Calculated properties

[HISS] N-on-O substitutional defect near the amorphous Al2O3/amorphous In3GaZn2O8 heterointerface, distance from interface 1 into the amorphous In3GaZn2O8: 2.4 Å (remark: one site in one model; a metastable level in HSE06; includes a wider rearrangement of the stack; the same calculation in HSE06 missed its lab check): ε(+3/+2) − E_VBM, a-In3GaZn2O8 = 1.94 eV, ε(+1/0) − E_VBM, a-In3GaZn2O8 = 1.72 eV
[PBEsol (partly with r2SCAN force constants) + T-matrix and Boltzmann transport] rhombohedral IGZO (ZnInGaO4) (R3m, rhombohedral), rhenium-for-indium substitution (ReIn), modeled as ordered, net defect charge +1 e, 2S = 3, defects at 1 × 10²⁶ m⁻³, scattering by free carriers omitted (remark: the same calculation in r2SCAN missed its lab check on dopants that give free carriers; the defect's scattering is probably a little low; leaves out scattering by the defect's spin or reorientation; the real, disordered material conducts heat much less well): average rate of phonon scattering by defects at 0.5 THz = 0.011 ns⁻¹, average rate of phonon scattering by defects at 1 THz = 0.15 ns⁻¹, average rate of phonon scattering by defects at 1.5 THz = 0.71 ns⁻¹, average rate of phonon scattering by defects at 2 THz = 2.9 ns⁻¹, average rate of phonon scattering by defects at 3 THz = 30 ns⁻¹, average rate of phonon scattering by defects at 4 THz = 31 ns⁻¹
[r2SCAN+rVV10 on rescaled r2SCAN geometries] Ti2N (P42/mnm), P trapped at a vacancy of Ti, P next to 5 Ti and 1 N, host N displaced off the lattice sites (remark: not checked against measurements; the lowest interstitial has a host atom off its site, which may take a high barrier to reach; in the undisturbed crystal it would dissolve less, bind to vacancies more strongly and perhaps move faster): interstitial P–vacancy binding energy without zero-point correction (positive = attractive) = 1.43 eV, E_b(P–vacancy) for interstitial P (positive = bound, incl. r²SCAN ZPE) = 1.45 eV
[r²SCAN] amorphous multicomponent oxide with In, Ga and Zn cations in a mole ratio of 1:3:2, Zn atom (bonded to 4 O; 3.73 Å from the defect) at an O vacancy (charge 0; the missing O was bonded to 2 In and 1 Ga; nearest metals In at 1.3 Å, In at 1.8 Å, Ga at 2.9 Å, Zn at 3.3 Å and Zn at 3.5 Å) (remark: not checked against measurements; a learned potential made the glass; with the core hole its sign may differ): initial-state Zn 1s binding energy relative to the average for zinc in the defect-free film = 0.12 eV, initial-state zinc 1s core-electron binding energy minus that of the same atom without the defect = 0.10 eV